Q: What does r²SCAN give for a substitutional gold impurity at the niobium site (AuNb) in niobium gallium carbide MAX phase (space group No. 194) (dopant: Au, 6.25%)?
A: The mean density of states in a window of roughly ±0.4 eV centred on E_F is 0.394 states/eV per atom.

Q: What does r²SCAN+rVV10 give for a substitutional copper impurity at the tin site (CuSn) in Ti₂Sn (space group No. 194) (1/12 substitution)?
A: The mean density of states in a window of roughly ±0.4 eV centred on E_F is 0.866 states/eV per atom.